## α-cristobalite SiO2(101) slab with single (Q3) silanols at a coverage of 4.9 nm⁻², C atom (bonded to 2 N and C; one of 2 alike) of intact adsorbed bis(N,N'-diisopropylacetamidinato)magnesium, surface concentration Γ = 0.61 nm⁻²
HSE06 ΔSCF on r²SCAN+rVV10 geometries results
remark: not checked against measurements; at best metastable, as a reacted form is lower
core-level C 1s binding-energy shift (relative to C bonded to 2 N and C in gaseous Mg(iPr-amd)2): 0.20 eV

## monoclinic HfO2(001) surface after amination, with 3.8 bridging NH2 per nm² and 3.8 bridging OH per nm², band of the Hf-O stretch of O bonded to Hf and Mo (mixed with the antisymmetric Hf-N stretch of NH bonded to two Hf and Mo; the higher in wavenumber of 2 such; one mode per cell) at the reacting site after the step N-H* + MoO2Cl2 → N-MoO2Cl* + HCl, cell covering 1.1 square nanometres
r²SCAN+rVV10 results
remark: the product may have lower forms; less sure, as it couples to atoms that were held
share of the named motion in the band: 32 %

## amorphous InGaZnO4 surface model (OH coverage = 6.9 nm⁻²), band of the C-N stretch of NH bonded to C and Si (mixed with the rock of CH3 bonded to C; Si-N stretch of NH bonded to C and Si; one mode per cell) at the reacting site before the step O-H* + O-SiH2(NHtBu)* → (O)2SiH2* + tBuNH2 (earlier: SiH2(NHtBu)2 binds at O-H and loses NHtBu as tBuNH2), cell covering 1.2 square nanometres
GGA-PBEsol results
remark: such values missed their lab check in r2SCAN+rVV10; one small patch, and a learned potential made the glass
harmonic wavenumber: 979 cm-1

## amorphous form of HfF4, reaction Hf(NMe2)3* + F* → Hf vacancy + HfF(NMe2)3(g) at a top Hf atom (originally bonded to 6 F), simulation cell with a 1.39 nm² cross-section parallel to the surface
HSE06-D3(BJ)//r²SCAN+rVV10 results
remark: not checked against measurements; a state may be metastable; one site of one small amorphous model
desorption energy of the etch product: 3.04 eV

## rutile TiO2 supercell (16 formula units) containing 2 interstitial H plus 1 Pb substituting for Ti, most stable arrangement identified, P1 cell fully relaxed at 0 GPa
r²SCAN+rVV10 results
remark: not checked against measurements; the rutile cell can't hold a distortion that may lower it
effective coordination number of Pb: 6
largest displacement of Pb from its ideal site: 0.18 Å
largest displacement of O from its ideal site: 0.52 Å
mean bond length of H: 0.981 Å
shortest bond of H: 0.978 Å
effective coordination number of H: 1

## amorphous oxide with a metal composition of In:Ga:Zn = 3:1:1, In atom (bonded to 6 O at 2.12 to 2.32 Å), defect-free, melt-quenched sample 5
r²SCAN with semicore states results
remark: such values missed their lab check, which had only other elements; a learned potential made the glass
quadrupole coupling C_Q of ¹¹⁵In: 135 MHz

## zinc-blende GaAs (No. 216), Cu(Ga), M_tot = 1 μ_B at q = -1, M_tot = 0 μ_B at q = -2
r²SCAN + one-dimensional multiphonon theory with HSE06 coupling results
remark: from an extrapolated curve; other routes probably dominate; such values missed their lab check badly, and real capture can be far faster
direct multiphonon capture cross-section at 300 K (hole capture at charge -2): 2.8e-19 cm²

## wurtzite BeO (No. 186), B(Be), M_tot = 1 μ_B at q = 0, M_tot = 0 μ_B at q = -1
r²SCAN + one-dimensional multiphonon theory with HSE06 coupling results
remark: one charge is never the lowest (negative U); other routes probably dominate; such values missed their lab check badly, and real capture can be far faster
direct multiphonon capture cross-section at 300 K (hole capture at charge -1): 3.3e-22 cm²

## reaction Al(CH3CH(CH2)CH3)3(g) + 3 Cu(P(CH3)3)Cp(g) → Cu3Al(s) + 3 CpH(g) + 3 CH3C(CH2)CH3(g) + 3 P(CH3)3(g)
r²SCAN+rVV10//rev-vdW-DF2 results
remark: this method missed its lab check, putting depositions too far uphill
electronic reaction energy: 0.58 eV
reaction free energy with each gas at 1 bar (200 °C): -3.21 eV
reaction free energy with each gas at 1 bar (300 °C): -3.91 eV
reaction free energy with each gas at 1 bar (400 °C): -4.61 eV

## amorphous Si3N4 with 4.3 F and 4.3 NH per nm², etch step (*N)2(*NH)SiF + HF(g) + H2O(g) → (*N)(*NH)SiF2 + *NH + H2O(g) (HF breaking the Si-N back bond (to *N), with H2O as the proton's relay), at the Si that starts bonded to F at 1.59, N at 1.69, N at 1.80 and N at 1.84 Å, whose 1.80 Å bond breaks, 1.16 nm² cell
r²SCAN+rVV10 results
remark: not checked against measurements; one patch of a glass that a learned potential made; one site of one small amorphous model; the surface is metastable, as it has a lower form
co-adsorption energy of both molecules before reaction (negative if bound): -1.24 eV
reaction energy (from the separated reactants to the separated products, at the best site found): -2.29 eV

## zinc-blende InP (No. 216), (C(P) + Se(P)) complex, charge 0, Cs symmetry, local vibrational mode: the 3rd highest of 3, mainly a stretch of In-C
r²SCAN results
isotope shift of the harmonic wavenumber (¹³C in place of ¹²C at the defect's C): -19.1 cm-1

## Al2 As1 Sb1 (No. 115), Sn(Al), chemically ordered alloy, elemental reservoirs (Δμi = 0 for all species)
r²SCAN+rVV10 with HSE06 band edges results
remark: not checked against measurements
formation energy with Fermi level in mid gap: 0.88 eV
most stable charge with Fermi level in mid gap: 1 e

## clean Ru(0001), Hf atom (bonded to 4 O, and to Ru of the surface) of intact adsorbed Hf(OiPr)4, surface concentration Γ = 0.63 nm⁻²
r²SCAN ΔSCF on r²SCAN+rVV10 geometries results
remark: its lab check passed, but had no case like this; its calibration, in a metal, may not carry over; less sure for a transition metal in a compound
core-level Hf 4f7/2 binding energy (from the Fermi level, calibrated to one measured line): 15.12 eV

## zinc-blende ZnSe, (Al(Zn) + H(i)) complex, charge 0, atom: Al with 1 H at 1.62 Å and 4 Se at 2.44 to 2.79 Å, part of the defect
PBEsol ΔSCF on r²SCAN geometries results
remark: such values missed their lab check, which had only other elements
core-level Al 2p binding-energy shift (relative to Al on Zn's site at charge +1): -1.03 eV

## Sn at the Σ13 (431)[-111] symmetric tilt grain boundary in bcc Mo, 0.99 solute atoms per nm²
GGA-PBEsol results
remark: the same calculation in r2SCAN missed its lab check
segregation energy from its most stable site in bulk Mo (negative if bound) (most stable site): -0.75 eV

## zinc-blende GaP (No. 216), (v(P) + H(i)) complex, charge state +2, C_3v symmetry
RPBE at r²SCAN's lattice results
bond length H-Ga (at the defect, 64-site cell, one k-point): 1.651 Å

## monoclinic (P21/c) HfO2 with K on 6.25% of the cation sites and compensating vacancies on 4.69% of the O sites, stress-free, one quasi-random Hf30K2O61 cell
DFT-LDA results
remark: not checked against measurements
mean optical permittivity: 4.81

## amorphous oxide with a metal composition of In:Ga:Zn = 3:2:1, Ga atom (bonded to 5 O; 2.45 Å from the defect) at interstitial H (charge +1; as a hydroxyl; nearest metals Ga at 2.4 Å, In at 2.6 Å, Ga at 2.7 Å, Ga at 2.7 Å and In at 3.2 Å)
LAK on r²SCAN geometries results
remark: such values missed their lab check; a learned potential made the glass
quadrupole coupling C_Q of ⁷¹Ga: -17.4 MHz

## SiMe3Cl adsorbed on AlN(10-10), with one OH on each top Al and one H on each top N, coverage 1.08 × 10¹⁴ cm⁻², molecular state
r²SCAN+rVV10 results
remark: the surface is metastable, as it has a lower form
net Bader charge on the adsorbate: 0.01 e
vacuum level shift on adsorption: -0.50 eV

## hydroxylated hexagonal La2O3(0001), with 10.0 OH per nm², reaction O-H* + HfCp(NMe2)3 → O-Hf(C5H5)(NMe2)2* + HNMe2 (first ligand exchange), 1.20 nm² cell
r²SCAN+rVV10 results
H-N distance at the transition state (a bond that the reaction forms): 1.38 Å
Hf-O distance at the transition state (a bond that the reaction forms): 2.15 Å
O-H distance at the transition state (a bond that the reaction breaks): 1.16 Å
Hf-N distance at the transition state (a bond that the reaction breaks): 2.29 Å
lower bound on the transition state's imaginary frequency: 890 cm-1

## h-BN (P63/mmc), C on B's site next to a vacancy of N, at the measured lattice, charge +1, spin 1/2, about C2v symmetry, nucleus: B with 3 N at 1.42 to 1.44 Å, 4.59 Å from the atom with the most spin
DD-PBE0 on HSE06 geometries results
isotropic ¹¹B hyperfine coupling a: 7.79 MHz
axial ¹¹B hyperfine coupling b (A∥ = a + 2b): 0.96 MHz
quadrupole coupling eQVzz/h of ¹¹B: 3.92 MHz
net spin on the atom (in its Voronoi cell): 0.001 electrons

## gas-phase Ru(cod)(CO)2 + SiH2Cl2 oxidative addition yielding RuH(SiHCl2)(cod)(CO)2, cod: 1,5-cyclooctadiene
PW6B95-D3(BJ)//ωB97X-D3(BJ) results
remark: the same calculation in ωB97M-V missed its lab check on activation energies
activation enthalpy at 298 K (from separated reactants, singlet path): -24.5 kJ/mol

## Ge1 Ni1 (No. 62), MnP-type, b < a < c, uniaxial tension along [100], all other stress components relaxed
r²SCAN results
true tensile stress (at 15% tensile strain): 11.1 GPa
true tensile stress (at 17.5% tensile strain): 12.6 GPa
true tensile stress (at 20% tensile strain): 13.8 GPa
true tensile stress (at 22.5% tensile strain): 14.5 GPa
true tensile stress (at 24% tensile strain): 14.6 GPa
true tensile stress (at 25% tensile strain): 14.6 GPa

## polar orthorhombic ZrO2 (space group Pca2_1) with 6.25% of the cations replaced by Sc and 3.12% by W, all stresses relaxed to zero, one SQS model Zr29Sc2WO64, homogeneous (not domain-wall) switching with polar and spacer layers swapped
r²SCAN results
remark: the same calculation in r2SCAN+rVV10 missed its lab check; another path to the same state is lower; real films switch at far lower fields
intrinsic coercive field from the path's steepest slope (forward): 10.8 MV/cm
intrinsic coercive field from the path's steepest slope (backward): 9.8 MV/cm